Simulation summary

According to r2SCAN meta-GGA, hcp Mg (space group P63/mmc) (-2.4% uniaxial strain along [11-20]) has an electronic density of states near the Fermi level (within about 0.2 eV) of 0.362 states/eV per atom, a Fermi-surface average of v_F of 9.360 10⁵ m/s, a free-carrier plasma energy averaged over all directions of 7.327 eV, a product of resistivity and electron mean free path, averaged over directions of 10.69 10⁻¹⁶ Ω m², an E_strained − E_unstrained of 2.623 meV/atom and a uniaxial stress (+ tensile, − compressive) of -1.518 GPa.
According to DFT (PBEsol), Sc2Te (space group I4/mmm, No. 139) has an electronic density of states near the Fermi level (within about 0.2 eV) of 0.931 states/eV per atom.
At the PBEsol+SOC level, AgPt3 (space group Pmmm, No. 47) shows an electronic density of states near the Fermi level (within about 0.2 eV) of 1.159 states/eV per atom and a Fermi-surface average of v_F of 2.910 10⁵ m/s.
At the r2SCAN meta-GGA level, CaRhSi (space group P4/nmm, No. 129) shows an electronic density of states near the Fermi level (within about 0.2 eV) of 0.460 states/eV per atom, a free-carrier plasma energy averaged over all directions of 3.869 eV, an intraband plasma frequency ω_p (E ∥ ab) of 3.959 eV, a Drude ħω_p (c-axis component) of 3.684 eV, a product of resistivity and electron mean free path, averaged over directions of 17.11 10⁻¹⁶ Ω m² and a bulk resistivity × MFP, basal plane of 15.93 10⁻¹⁶ Ω m².
At the HSE06 hybrid DFT level, Zr2AgAuZn2 (space group P-6m2, No. 187) (at p = 2.5 GPa) shows an electronic density of states near the Fermi level (within about 0.2 eV) of 0.533 states/eV per atom.
According to DFT-LDA, rhombohedral barium bismuth oxide ((11-20) in-plane biaxial strain of +2.25%) has an electronic density of states near the Fermi level (within about 0.2 eV) of 0.069 states/eV per atom and an average in-plane stress (σ_xx + σ_yy)/2 (tensile > 0) of 2.429 GPa.
According to HSE06 hybrid DFT, Pd8TeS (space group P-4, No. 81) has an electronic density of states near the Fermi level (within about 0.2 eV) of 0.339 states/eV per atom.
At the WC level, SrCu2 (space group Fd-3m, No. 227) shows an electronic density of states near the Fermi level (within about 0.2 eV) of 0.679 states/eV per atom.
According to optB86b-vdW, IrRhZnGa (space group F-43m, No. 216) has an electronic density of states near the Fermi level (within about 0.2 eV) of 0.256 states/eV per atom, a Fermi-surface average of v_F of 8.817 10⁵ m/s, an arithmetic mean of the Voigt and Reuss shear moduli of 93.97 GPa, an E_VRH of 246.3 GPa, an elastic stiffness constant C11 of 318.1 GPa and an elastic stiffness constant C12 of 165.8 GPa.
According to DFT (PBEsol), MoNi2Al (space group P4/mmm, No. 123) (+3% [110]/[001] shear strain) has an electronic density of states near the Fermi level (within about 0.2 eV) of 0.768 states/eV per atom, a Fermi-surface average of v_F of 3.852 10⁵ m/s, an E_strained − E_unstrained of 5.391 meV/atom and a shear stress σ_s of 4.739 GPa.
At the BEEF-vdW level, SrMgCu2 (space group R-3m, No. 166) shows an electronic density of states near the Fermi level (within about 0.2 eV) of 0.478 states/eV per atom, a Fermi-surface average of v_F of 7.020 10⁵ m/s, a free-carrier plasma energy averaged over all directions of 5.720 eV, an intraband plasma frequency ω_p (E ∥ ab) of 6.352 eV, a Drude ħω_p (c-axis component) of 4.178 eV and a product of resistivity and electron mean free path, averaged over directions of 12.30 10⁻¹⁶ Ω m².
At the HSE12+SOC level, Ti2Nb2CN3 (space group Imm2, No. 44) shows an electronic density of states near the Fermi level (within about 0.2 eV) of 0.298 states/eV per atom.
According to optPBE-vdW, Hf2Ti2N3 (space group I4/mmm, No. 139) has an electronic density of states near the Fermi level (within about 0.2 eV) of 0.595 states/eV per atom.
At the r2SCAN meta-GGA level, PtCu4 (space group I4/m, No. 87) shows an electronic density of states near the Fermi level (within about 0.2 eV) of 0.312 states/eV per atom.
According to vdW-DF-C09, germanium monoselenide (GeSe) (space group Cmcm, No. 63) has an electronic density of states near the Fermi level (within about 0.2 eV) of 0.120 states/eV per atom.
At the r2SCAN meta-GGA level, TiPdGe (space group P-62m, No. 189) (under uniaxial strain of +1% in the [11-20] direction, other dimensions fixed) shows an electronic density of states near the Fermi level (within about 0.2 eV) of 0.468 states/eV per atom, an E_strained − E_unstrained of 1.112 meV/atom and a uniaxial stress (+ tensile, − compressive) of 2.384 GPa.